DFT results

Compound & System & Functional & Remark & H(298 K) − ΣH(free reactants, 298 K) [kJ/mol] \\
\hline
intermediate along the protonolysis pathway MoO(NH$_{2}$)$_{2}$Cl$_{2}$(g) + NH$_{3}$(g) → MoO(NH$_{2}$)$_{3}$Cl(g) + HCl(g) & singlet electronic state, H still bonded to N and Mo newly bonded to N, no other reacting bonds present & PW6B95-D3(BJ)//ωB97X-D3(BJ) & not checked against measurements & 8.9 \\
pre-reaction complex of the gas-phase insertion SnCl$_{2}$ + GeH$_{2}$ → Sn(GeH$_{2}$Cl)Cl & spin singlet & PBE0-D3(BJ)//ωB97X-D3(BJ) & not checked against measurements & -129.3 \\
intermediate in the gas-phase ligand-exchange reaction Ti(CH$_{3}$)Cl$_{3}$ + AlH(CH$_{3}$)$_{2}$ → TiH(CH$_{3}$)Cl$_{2}$ + Al(CH$_{3}$)$_{2}$Cl & singlet spin state, old bonds retained alongside the new & PW6B95-D3(BJ)//ωB97X-D3(BJ) & not checked against measurements & -92.4 \\
pre-reactive complex for gas-phase ligand exchange between SnHCl and BH$_{3}$ to form SnH$_{2}$ and BH$_{2}$Cl & spin singlet & r2SCAN-D4//ωB97X-D3(BJ) & not checked against measurements & -164.9 \\
reactant complex of the gas-phase oxidative addition Ir(Me-amd)(CO)$_{2}$ + H$_{2}$O → IrH(Me-amd)(OH)(CO)$_{2}$ & singlet; Me-amd: N,N'-dimethylacetamidinate & PBE0-D3(BJ)//ωB97X-D3(BJ) & not checked against measurements & -23.4 \\
pre-reaction complex of the gas-phase protolysis Al(C$_{2}$H$_{5}$)$_{3}$ + CH$_{3}$CH$_{2}$OH → Al(CH$_{3}$CH$_{2}$O)(C$_{2}$H$_{5}$)$_{2}$ + C$_{2}$H$_{6}$ & spin singlet & PBE0-D3(BJ)//ωB97X-D3(BJ) & not checked against measurements & -83.4 \\
post-reaction complex of the ligand exchange Ga(CH$_{3}$)$_{3}$ + SiF$_{4}$ → Ga(CH$_{3}$)$_{2}$F + SiF$_{3}$CH$_{3}$ in the gas phase & spin singlet & ωB97M-V//ωB97X-D3(BJ) & not checked against measurements & -39.6 \\
reactant complex of the gas-phase protolysis MnCp2 + CH3C(O)OH → Mn(CH3C(O)O)Cp + CpH & sextet & r2SCAN-D4//ωB97X-D3(BJ) & not checked against measurements; a ground state's spin is unsure & -36.7 \\